Computed values

wurtzite ZnO in P63mc, Ag on Zn's site next to Na on Zn's site, charge 0, spin 1, about Cs symmetry, nucleus: Zn with 4 O at 1.95 to 2.01 Å, 3.25 Å from the atom with the most spin, mean of 2 alike; PBEsol on HSE06 geometries (remark: the isotropic part lacks core polarization); ⁶⁷Zn isotropic hyperfine interaction A$_{iso}$: -4.10 MHz; axial component (A∥ − A$_{iso}$)/2 of the ⁶⁷Zn hyperfine tensor: -0.80 MHz